DD-r2SCAN gives Be on Hf's site in monoclinic HfO2 (P21/c) (net spin 1 μB at charge -1 and 0 μB at charge -2) (remark: it has rearranged away from the named sites; one charge is never the lowest (negative U); such barriers missed their lab check, and real ones can be far lower) a classical electron-capture energy barrier from the crossing of the configuration-coordinate curves, initial charge -1 of 1.98 eV.